DFT results

Ga4InP3As2 [#160], ε_biax = -1% in the (10-10) plane by DFT-PBEsol => V/N 21.8 Å^3/atom
LaGe3 [Pm-3m] by MACE-MPA-0 (machine-learned potential) => ΔEf -0.45 eV/atom
CoAl2Ru [#225], under an applied pressure of 5 GPa by DFT-r2SCAN => N(E) within ~0.2 eV of EF 0.357 states/eV per atom, average Fermi velocity 6.358 10⁵ m/s
Nb2W3 [#139] by DFT-PBEsol => N(E) within ~0.2 eV of EF 0.519 states/eV per atom, G_VRH 111.0 GPa, VRH-averaged elastic modulus E 292.1 GPa, second-order elastic constant C11 445.8 GPa, second-order elastic constant C12 179.8 GPa, second-order elastic constant C13 171.2 GPa